DFT results

- HfO₂ layer on the (001) surface of silicon, O atom (bonded to 2 Hf at 1.96 to 1.99 Å with an angle of 128°; 4.0 Å from the defect's centre; 2.4 Å into the amorphous HfO2 from the interface) at an O vacancy (charge 0; 3.2 Å into the amorphous HfO2 from the interface) in a stack: HSE06 ΔSCF (remark: atoms' shifts narrowly missed their lab check; one small model of the interface) O 1s core-electron binding energy shift (ΔCEBE), zeroed at the interior average of the amorphous HfO₂ film without the defect -0.42 eV
- single C-for-S substitution in a freestanding 2H-MoS₂ monolayer strained in plane to εxx = εyy = −2%: dielectric-dependent range-separated hybrid r²SCAN equilibrium charge state at midgap 0.00 e, most positive thermodynamically stable charge 0.00 e, minimum stable charge state -1 e
- product complex of the gas-phase protolysis Co(acac)2 + HI → Co(acac)I + Hacac, quartet; Hacac: acetylacetone (enol), acac: acetylacetonate: PW6B95-D3(BJ)//ωB97X-D3(BJ) (remark: not checked against measurements) H_rel (298 K, separated reactants as zero) -68.0 kJ/mol
- hydroxylated α-Al2O3(0001), with 15.3 bridging OH per nm², recoil ejection of Al from the surface, kick along the outward normal to the Al atom, which has 6 Al-O bonds to the surface and lies 1.76 Å below the highest atom, 1.37 nm² cell at 0 K: HSE06 on r²SCAN geometries (remark: not checked against measurements) E_removal (neutral Al to infinite separation, unrelaxed) 17.85 eV
- Si₀.₇₅Ge₀.₂₅(001)-2×1 with co-adsorbed H on surrounding sites, reaction Ge2H6(g) → GeH3* + GeH3* (dissociative adsorption) at the two atoms of one dimer (bare Si and bare Si), periodic surface cell, 2.41 nm²: rev-vdW-DF2//r²SCAN+rVV10 (remark: not checked against measurements; one random arrangement of the alloy) E_ads of the unreacted molecule (negative = bound) -0.51 eV, best-site reaction energy, separated reactants to product (best of the sites found) -2.45 eV
- the reaction SiFI3* → SiFI2* + I* on Ni/Si-terminated NiSi(010) (axes b < a < c): rev-vdW-DF2 (remark: this method missed its lab check; it probably has a faster way to split; no saddle, as the path falls straight to the products; a reactant or product has no intact minimum) peak energy of the proposed reaction pathway with respect to the gaseous reactant -1.36 eV
- XeF₂/Si(111):Cl, with each top-layer Si bonded to a single Cl, non-dissociative adsorption, θ = 0.87 nm⁻²: rev-vdW-DF2//r²SCAN+rVV10 (remark: not checked against measurements; at best metastable, as a reacted form is lower in r2SCAN+rVV10) adsorbate binding energy Eb (more negative = stronger binding) -0.18 eV
- Al(N(CH3)2)2Cl adsorbed on Al/Ru-terminated RuAl(110): r²SCAN+rVV10//rev-vdW-DF2 (remark: the same calculation in rev-vdW-DF2 missed its lab check; the slab's lower magnetic state isn't used) adsorption energy ΔE_ads (exothermic negative) -3.32 eV, ΔEf (vs. Al(s), CH₄(g), NH₃(g), HCl(g), H₂(g)) -0.69 eV
- m-HfO₂, vacancy-Li pair (Vac_Hf–Liᵢ), charge -1, atom: Li with 5 O at 1.94 to 2.30 Å, part of the defect: PBEsol ΔSCF on r²SCAN geometries (remark: such values missed their lab check, which had only other elements) Li 1s BE shift referenced to the lithium-on-hafnium defect with charge -3 0.48 eV
- β-Si₃N₄(0001), surface coverage 6.0 NH₂ nm⁻² and 6.0 NH nm⁻², reaction N-H* + VO(OiPr)3 → N-VO(OiPr)2* + iPrOH (first ligand exchange), periodic surface cell, 1.50 nm²: transition-state theory on rev-vdW-DF2//r²SCAN+rVV10 (remark: r2SCAN+rVV10 missed its lab check on barriers) common logarithm of the rate constant in s⁻¹ for the adsorbed reactant to cross the barrier at 100 °C -1.4, common logarithm of the rate constant in s⁻¹ for the adsorbed reactant to cross the barrier at 200 °C 1.5, common logarithm of the rate constant in s⁻¹ for the adsorbed reactant to cross the barrier at 300 °C 3.4, common logarithm of the rate constant in s⁻¹ for the adsorbed reactant to cross the barrier at 400 °C 4.8
- rupture of the Si–N linkage upon OH⁻ attack on SiF₃–NHSiH₃ (a molecular model of silicon nitride) in aqueous media, 2 additional explicit water molecules, 1 M etchant, associative mechanism: ωB97M-V/C-PCM//B3LYP-D4 (remark: this method missed its lab check; in ωB97M-V/SMD it lies below a neighboring minimum, so is no barrier from that side) G(TS3, Si-N breaking + H transfer) − G(separated reactants) at 25 °C -33.5 kJ/mol
- hydroxylated monoclinic ZrO2(001), with 7.5 bridging OH per nm², recoil ejection of H from the surface, kick along the outward normal to the H atom, which has 1 H-O bond to the surface and is outermost, 1.07 nm² cell at 0 K: PBEsol on r²SCAN geometries (remark: not checked against measurements) E_removal (neutral H to infinite separation, unrelaxed) 5.33 eV